Calculated properties

We ran HSE06 hybrid DFT on a Si dangling bond (backed by two Si and one Ge, a centre of the Pb family) with added CH3 near the interface of SiO2 on Si0.75Ge0.25(001) coherently strained to Si (depth in Si0.75Ge0.25 = 0.9 Å, relative to interface 1) (remark: one site in one model; the site was built around H, so may be tight; a lower structure may be missing; its depth differs with its charge; not checked against measurements) and found that its binding energy with respect to a gas-phase CH3 radical, positive when bound, with charge q = 0 before and after is 2.93 eV, its binding energy (positive if bound) relative to a free CH3 radical, Fermi level at the VBM of Si0.75Ge0.25 is 2.93 eV, its Eb (>0 bound, free CH3 radical reference) at midgap EF of Si0.75Ge0.25 is 2.93 eV and its binding energy (positive if bound) relative to a free CH3 radical, Fermi level at the CBM of Si0.75Ge0.25 is 2.58 eV.